Task: estimate the DFT-PBE result for a neutral Zn_Zr center in MgCu2-type ZrZn2 (cell size N_atoms = 24).
Answer: density of states within about 0.4 eV of the Fermi level 0.741 states/eV per atom

Task: estimate the HSE06@PBE result for the (100) surface plane of Pb2Be2MgS5 (C2/m) (thickness t = 6.4 Å).
Answer: theoretical smallest direct gap 2.247 eV

Q: What does PET-MAD-S 1.6 (machine-learned potential) give for the (110) surface plane of TaNbC2 (P4/mmm) (thickness t = 6.6 Å)?
A: The surface energy is 1.55 J/m2.

Task: estimate the DFT (LDA) result for SrLa3Si8 (C222).
Answer: volume 20.9 Å³/atom

Q: What does PET-OMat-S (machine-learned potential) give for Li substituting for Na in rock-salt NaF (Fm-3m) (1 in 16)?
A: The substitution energy is -0.14 eV.

Q: What does DFT-r2SCAN give for a neutral Va_Se center (site 2 of 4) in W3MoSe8 (Imm2) (24-atom supercell, elemental reference states) (remark: doubtful: it includes the strain energy of another functional's geometry)?
A: The defect formation energy is 3.38 eV.

Task: estimate the DFT (LDA) result for the (110) surface plane of germanium diselenide (GeSe2) (I-42d) (thickness t = 8.5 Å).
Answer: electron affinity 4.78 eV

Q: What does PBE+D3(BJ) give for a 2D sheet of 1T-tin disulfide (layer count 2) (remark: doubtful: differences from other cells or methods may come from unequal k-meshes, smearings or other settings)?
A: The hole mass (harmonic mean over directions) is 0.451 m_e.

Q: What does DFT-PBEsol give for the (11-20) surface of ZrTiC (R3m) (8.0 Å film)?
A: The surface energy is 2.78 J/m2.

Task: estimate the SCAN result for Al3Ga3As4Sb2 (Cm).
Answer: mean electron mass 0.06 m_e

Task: estimate the HSE06@PBE result for a sheet of InGa5S6.
Answer: theoretical band gap 3.06 eV

Q: What does DFT-PBEsol give for a Ge_Sb center (next to 4 Ga) in In3Ga3As4Sb2 (P3m1) (sublattice concentration 1/6)?
A: The lattice constant a is 4.240 Å, the lattice constant c is 20.86 Å, the mean distance from the doped site to its 4 nearest neighbours is 2.437 Å and the change in volume per atom is -1.510 %.

Task: estimate the DFT-PBE result for the (110) surface plane of Co2FeAl (P4/mmm) (thickness t = 4.0 Å).
Answer: work function 4.73 eV

Q: What does DFT (LDA) give for Sn substituting for Bi in CaMg2Bi2 (P-3m1) (1 in 12)?
A: The substitution energy is 0.76 eV.

Task: estimate the DFT (LDA) result for a 2D sheet of 1T-SnSSe (layer count 4) (remark: doubtful).
Answer: electron affinity 5.25 eV

Q: What does DFT-PBE give for a neutral Lu_Cu center in LuCu4Al8 (Immm) (cell size N_atoms = 26)?
A: The density of states within about 0.4 eV of the Fermi level is 0.379 states/eV per atom.

Task: estimate the DFT-PBE result for HfZrTi2N4 (I-4m2).
Answer: lattice constant a 4.436 Å and lattice constant c 8.832 Å

Task: estimate the HSEsol result for 2H-WSe2 (P63/mmc) (under +4.5% of biaxial strain in the (0001) plane).
Answer: theoretical widest gap near the Fermi level 1.127 eV and theoretical gap between filled and empty levels 1.127 eV
Measurements on unstrained WSe2 (P63/mmc) find a band gap of 1.2 eV (indirect).

Task: estimate the DFT (LDA) result for a neutral Va_Pd center in FePdSi4 (R-3m) (24-atom supercell, elemental reference states) (remark: doubtful: it includes the strain energy of another functional's geometry).
Answer: defect formation energy 3.05 eV

Task: estimate the DFT-PBE result for Cd2SSe (P3m1).
Answer: energy of formation -0.62 eV/atom

Task: estimate the DFT-PBE result for a Co_Ru center in RuNiAl2 (P4/mmm) (sublattice concentration 1/8).
Answer: density of states within about 0.4 eV of the Fermi level 0.356 states/eV per atom

Q: What does PET-OMAD-S (machine-learned potential) give for In2GaScAl2N6 (Cm)?
A: The energy of formation is -0.86 eV/atom.

Q: What does CHGNet 0.3.0 (machine-learned potential) give for the (100) surface plane of HZO (HfZrO4) (Cmmm) (thickness t = 10.2 Å)?
A: The surface energy is 0.98 J/m2.

Task: estimate the DFT (LDA) result for indium bismuthide (InBi) (P4/nmm).
Answer: density of states within about 0.2 eV of the Fermi level 0.263 states/eV per atom